First-principles data

- cubic Ni₃Ge(100) on top of orthorhombic Gd₃GaO₆(110): r2SCAN+rVV10 (remark: this method failed a lab check: work of separation) W_sep 1.44 J m⁻²
- film of Pt(001) on RuO₂(110): r2SCAN+rVV10 W_sep 2.01 J m⁻², work of adhesion (capped at twice the metal surface energy) 2.01 J m⁻², θc 101 °, interfacial distance 1.55 Å
- B2 PrHg(110) contact to orthorhombic CaSc₂O₄(100): r2SCAN+rVV10 with HSE06 band edges (remark: this method failed a lab check: a barrier's change between two metals on one substrate; 4f levels left out) n-type Schottky barrier 0.90 eV, p-type Schottky barrier 4.30 eV
- cubic ThN(100) on top of cubic Mg₃NF₃(100): r2SCAN+rVV10 d_min (film–substrate) 2.30 Å, interface dipole potential step ΔV 0.70 eV
- hexagonal GaS(0001) on top of antifluorite K₂S(111): r2SCAN+rVV10 W_sep 0.19 J m⁻², d_min (film–substrate) 3.30 Å, interface dipole potential step ΔV 0.74 eV
- film of Na(110) on GaN(101̄0): r2SCAN+rVV10 interfacial distance 1.97 Å
- SiO₂(amorphous)/HfO₂(largely crystalline) with a layer of 75% Dy–25% Rb mixed oxide: r2SCAN with HSE06's opening (remark: a learned potential made the glass; 4f levels left out) computed VBM-to-CBM gap of the slab 4.768 eV
- Si₁₋ₓGeₓ (x = 0.15625)/Si₁₋ₓGeₓ (x = 0.6875) heterojunction, coherently strained to (110)-oriented Si₀.₂₅Ge₀.₇₅: HSE06 + SOC barrier height for electrons going from Si₀.₈₄₃₇₅Ge₀.₁₅₆₂₅ to Si₀.₃₁₂₅Ge₀.₆₈₇₅ 0.351 eV, barrier height for holes going from Si₀.₈₄₃₇₅Ge₀.₁₅₆₂₅ to Si₀.₃₁₂₅Ge₀.₆₈₇₅ -0.301 eV, computed band gap Eg of Si₀.₈₄₃₇₅Ge₀.₁₅₆₂₅ 0.907 eV, computed band gap Eg of Si₀.₃₁₂₅Ge₀.₆₈₇₅ 0.956 eV